With r2SCAN, we obtain for 193Ir Mössbauer spectroscopy of IrMg2Zr in No. 216 an Ir IS vs. Ir metal of 1.26 mm/s and a quadrupole splitting ΔEQ of Ir of 0.00 mm/s.
With r2SCAN+rVV10, we obtain for the 193Ir Mössbauer spectrum of Ta2IrS6 in C2/m an Ir IS vs. Ir metal of -0.91 mm/s.
With r2SCAN, we obtain for 193Ir Mössbauer spectroscopy of IrPdRhTa in No. 47 an Ir IS vs. Ir metal of 0.59 mm/s.
Calculations on 193Ir Mössbauer spectroscopy of IrO3 in No. 167 with r2SCAN yield an Ir IS vs. Ir metal of 0.58 mm/s.
With r2SCAN, we obtain for the 193Ir Mössbauer spectrum of LiIrPt2 in Cmmm an Ir IS vs. Ir metal of 0.14 mm/s.
Calculations on 193Ir Mössbauer spectroscopy of AlCaIrSr in No. 160 with r2SCAN+rVV10 yield an Ir IS vs. Ir metal of 1.74 mm/s.
Calculations on 193Ir Mössbauer spectroscopy of IrTi3 in No. 225 with r2SCAN yield an Ir IS vs. Ir metal of 1.72 mm/s.
With r2SCAN, we obtain for 193Ir Mössbauer spectroscopy of CoIrLa4 in No. 65 an Ir IS vs. Ir metal of 3.76 mm/s.
Calculations on 193Ir Mössbauer spectroscopy of Ba2IrO3 in No. 71 with r2SCAN yield an Ir IS vs. Ir metal of -0.49 mm/s.
Calculations on the 193Ir Mössbauer spectrum of IrAuSn4 in P4/mmm with r2SCAN yield an Ir IS vs. Ir metal of -0.52 mm/s.
Calculations on the 193Ir Mössbauer spectrum of CaZrIrO6 in P-31c with r2SCAN yield an Ir IS vs. Ir metal of 0.79 mm/s.
With r2SCAN, we obtain for the 193Ir Mössbauer spectrum of HfIrCuSn in F-43m an Ir IS vs. Ir metal of 0.46 mm/s and a quadrupole splitting ΔEQ of Ir of 0.00 mm/s.
With r2SCAN+rVV10, we obtain for 193Ir Mössbauer spectroscopy of Ag2Br8IrNa in No. 2 an Ir IS vs. Ir metal of -1.63 mm/s.
Calculations on 193Ir Mössbauer spectroscopy of Al8Ir2Zn3 in No. 65 with r2SCAN yield an Ir IS vs. Ir metal of 0.95 mm/s.
With r2SCAN, we obtain for the 193Ir Mössbauer spectrum of Zr10IrSb5 in I422 an Ir IS vs. Ir metal of 1.39 mm/s.
With r2SCAN+rVV10, we obtain for 193Ir Mössbauer spectroscopy of CdCl8IrNa2 in No. 10 an Ir IS vs. Ir metal of -1.14 mm/s.
With r2SCAN, we obtain for 193Ir Mössbauer spectroscopy of CrIr2Mo in No. 123 an Ir IS vs. Ir metal of 1.06 mm/s.
With r2SCAN, we obtain for 193Ir Mössbauer spectroscopy of IrPd2Rh in No. 160 an Ir IS vs. Ir metal of 0.28 mm/s.
Calculations on 193Ir Mössbauer spectroscopy of CIrMgNi2 in No. 123 with r2SCAN yield an Ir IS vs. Ir metal of 0.02 mm/s.
Calculations on the 193Ir Mössbauer spectrum of WNiIr in Imm2 with r2SCAN yield an Ir IS vs. Ir metal of 0.99 mm/s.
Calculations on 193Ir Mössbauer spectroscopy of CCa2Ir2Si2 in No. 12 with r2SCAN yield an Ir IS vs. Ir metal of 0.86 mm/s.
Calculations on the 193Ir Mössbauer spectrum of La4IrCu in P21/m with r2SCAN yield an Ir IS vs. Ir metal of 2.95 mm/s.
With r2SCAN, we obtain for 193Ir Mössbauer spectroscopy of B2Ir2Nd in No. 70 an Ir IS vs. Ir metal of 0.97 mm/s.
Calculations on 193Ir Mössbauer spectroscopy of ordered Hf0.5Ti0.5Ir in No. 63 with r2SCAN yield an Ir IS vs. Ir metal of 1.29 mm/s.